- Zr2CuGe4 (Cmcm): r2SCAN meta-GGA NN Cu–Ge separation 2.45 Å, minimum Ge–Ge interatomic distance 2.59 Å, NN Zr–Ge separation 2.77 Å
- Y4Ru2Zn (R-3m): r2SCAN meta-GGA reflectance at a wavelength of 450 nm 50 %, reflectance at a wavelength of 550 nm 53 %, reflectance at a wavelength of 633 nm 55 %, reflectance at a wavelength of 650 nm 54 %
- tetragonal intermetallic VFePd6 (P4/mmm, tetragonal): r2SCAN meta-GGA logarithmic derivative of the magnetic moment with respect to volume 0.51, bulk modulus (K) 187 GPa
- triclinic BaSbSe2F (P-1, triclinic): r2SCAN+rVV10 shear modulus of elasticity 14.8 GPa, modulus of elasticity 37.5 GPa, lateral contraction ratio ν 0.27, mass density 5.35 g/cm³, bulk modulus (K) 25.5 GPa, universal anisotropy factor A_U 1.0